Calculated properties

Compound & Symmetry & expt. & Functional & Heat of formation [eV atom⁻¹] \\
\hline
Y$_{11}$W$_{12}$O$_{45}$(BO$_{3}$) & Cm & - & r2SCAN+U & -2.86 \\
ScZr$_{5}$ZnSb & Immm & - & r2SCAN+rVV10 & -0.34 \\
La$_{2}$Zn$_{2}$SbAsO$_{2}$ & Pmma & - & HSE06 & -1.94 \\
Mg4Zr5 & P63/mmc & - & r²SCAN & 0.03 \\
GaS & P-62c & GaS (P63/mmc): formation enthalpy = -46.4 kcal/mol, or -1.01 eV/atom (298 K, combustion calorimetry) & rev-vdW-DF2 & -0.67 \\
β-K2Te2 & P63/mmc & - & r2SCAN+rVV10 & -1.00 \\
Ca3Ga2As2S2 & P63/mmc & - & r²SCAN & -1.52 \\
LaRhSi$_{3}$ & I4mm & - & r²SCAN & -0.86 \\